ωB97X-D3(BJ) predicts that gaseous TiCl4⁻ (doublet, anion of: titanium tetrachloride) has a Hirshfeld charge on the Ti atom of 0.26 e, a Hirshfeld charge on each Cl atom of -0.31 e, a Hirshfeld spin population on the Ti atom of 0.89 and a Hirshfeld spin population on each Cl atom of 0.03.

ωB97X-D3(BJ) gives gaseous Ti(NMe2)3 (name: tris(dimethylamido)titanium) a Hirshfeld charge on the Ti atom of 0.45 e, a Hirshfeld charge on each dimethylamido ligand of -0.15 e, a Hirshfeld spin population on the Ti atom of 0.98 and a Hirshfeld spin population on each dimethylamido ligand of 0.01.

ωB97X-D3(BJ) gives gaseous TiF2(NH2)⁻ (singlet, anion of: amidodifluorotitanium) (remark: a ground state's spin is unsure) a Hirshfeld charge on the Ti atom of 0.09 e, a Hirshfeld charge on each F atom of -0.37 e and a Hirshfeld charge on the amido ligand of -0.35 e.

ωB97X-D3(BJ) gives gaseous TiF4(NH3)⁻ (doublet, anion of: amminetetrafluorotitanium) a Hirshfeld charge on the Ti atom of 0.36 e, a least positive Hirshfeld charge on one F atom of -0.39 e, a most positive Hirshfeld charge on one F atom of -0.37 e, a Hirshfeld charge on the ammine ligand of 0.15 e, a Hirshfeld spin population on the Ti atom of 0.90 and a lowest Hirshfeld spin population on one F atom of 0.01.